First-principles data

## BaSrWAlO6 (F-43m, No. 216)
WC results
volume: 12.0 Å³/atom

## AgAl3As2Te2 (P-4m2), -0.8% biaxial strain in the (100) plane
PET-OMAD-S (machine-learned potential) results
energy relative to the unstrained cell: 1.082 meV/atom
mean in-plane stress, positive in tension: -0.826 GPa